Simulation summary

When rhombohedral LiBiO$_{3}$ (R-3c, no. 167) is calculated with MACE-MPA-0 (machine-learned potential), the volume is 12 A^3/atom.